{"formula": "AgF2H", "sg": "R-3m, no. 166", "xc": "GGA-PBEsol", "minimum optical phonon frequency ω_min at the Γ point (imaginary modes negative) [cm⁻¹]": 106.4, "direction-averaged optical dielectric constant": 2.477, "mean long-wavelength refractive index": 1.574}
{"formula": "C2H4N2S2", "sg": "P21/c", "case": "at 4 GPa", "xc": "PET-OMat-S+D3(BJ) (machine-learned potential)", "minimum optical phonon frequency ω_min at the Γ point (imaginary modes negative) [cm⁻¹]": 96.29}
{"formula": "LaPbBi2", "sg": "P4/mmm, no. 123", "xc": "GGA-PBEsol", "minimum optical phonon frequency ω_min at the Γ point (imaginary modes negative) [cm⁻¹]": 61.69}
{"formula": "Be2Zn2STe3", "sg": "R3m, no. 160", "xc": "GAM", "minimum optical phonon frequency ω_min at the Γ point (imaginary modes negative) [cm⁻¹]": 43.40}